Computed values

compound  space group  system  method  result  lab value
tetragonal CsHS  I4/m  antimony on the sulfur site (Sb_S), 1 out of 8  MACE-MPA-0 (machine-learned potential)  substitution energy 2.4 eV  -
B-Nb2O5  C2/c  -  TASK  calculated widest gap near the Fermi level 3.530 eV; calculated gap between filled and empty levels 3.530 eV  Nb2O5 (amorphous): band gap = 3.4 eV
orthorhombic TiCoAl  Cmcm  (001) slab, 10.0 Å thick layer  LDA  density of states within about 0.2 eV of the Fermi level 0.930 states/eV per atom  -
tetragonal Ag2InSnTe4  I-42m  aluminum on the tin site (Al_Sn), 1 out of 4  r2SCAN+rVV10  density of states within about 0.4 eV of the Fermi level 0.204 states/eV per atom  -
orthorhombic PtAg2Cu3  Pmmm  cadmium on the silver site (Cd_Ag), 1 out of 12  WC  density of states within about 0.4 eV of the Fermi level 0.338 states/eV per atom  -
orthorhombic HfNb2B4  Immm  (100) slab, 7.9 Å thick layer  PET-OMAD-S (machine-learned potential)  surface energy 3.5 J/m2  -
Zr3Nb2TaGe4  P2/m  -  r2SCAN  mean distance from Zr to its 4 nearest neighbours 2.755 Å; mean distance from Nb to its 4 nearest neighbours 2.708 Å  -
cubic Cs2NaAlF6  Fm-3m  neutral aluminum vacancy (V_Al), 40-atom simulation cell  LDA  net spin moment of the cell 3 μB; largest spin moment on one atom 0.367 μB  -
beta-SrCN2  -  -  r2SCAN  calculated band gap 3.5 eV  -
rhombohedral Pt2NiAg  R-3m  (11-20) slab, 8.2 Å thick layer  r2SCAN  density of states within about 0.2 eV of the Fermi level 0.679 states/eV per atom; spin polarisation near the Fermi level -53.73 %; largest spin moment on one atom 1.212 μB  -
tetragonal YZrAs  P4/nmm  -  HSE06  density of states within about 0.4 eV of the Fermi level 0.610 states/eV per atom  -
InAlPAs  I212121  -  HSE06  calculated widest gap near the Fermi level 2.046 eV; calculated gap between filled and empty levels 2.046 eV  -